First-principles data

LuFe2Si2 [I4/mmm]
functional: r²SCAN
modulus of rigidity (G): 69 GPa
E: 177 GPa

Sc<sub>2</sub>HfSe<sub>4</sub> [Cmmm]
functional: r²SCAN, for the best-conducting or the mean polarisation
remark: above a zero of ε1 at 1.69 eV that is too damped to count
lowest plasmon energy for the most conductive or the average polarisation: 10.96 eV

CuNbO<sub>3</sub> [C2/m]
functional: r²SCANh
magnetic moment: 0.00 μB/atom

MgFeGaO<sub>4</sub> [Imma]
functional: Boltzmann equation in r²SCAN+U
wave-like tunneling fraction of the lattice thermal conductivity at room temperature from the Boltzmann transport equation with r2SCAN+U: 2.45 %
average frequency-normalised phonon broadening at room temperature from r2SCAN+U Boltzmann transport calculations: 1.60 %